Calculated properties

boron-doped diamond (Fd-3m, 0.781% of C sites substituted, 1.4×10²¹ cm⁻³), neutral dopants in a periodic supercell, undoped r2SCAN lattice parameters, without SOC by TASK on r²SCAN geometries (remark: not checked against measurements) => distance of the Fermi level below the top of the valence band when as many holes are added to the undoped host's rigid bands 0.383 eV, rigid-band density of states at the Fermi level of the undoped host at the same hole concentration 5.6e+21 per eV per cm³
GaAlAs₂ (P-4m2) at a substitutional Mg doping level of 1.4×10²¹/cm³ (12.5% of Ga positions), ordered alloy, periodically repeated neutral dopants, lattice constants fixed at the undoped r2SCAN values, no SOC by HSE06 on r²SCAN geometries (remark: not checked against measurements) => E_VBM − EF 0.260 eV, height of the conduction-band minimum (CBM) above the Fermi energy 2.206 eV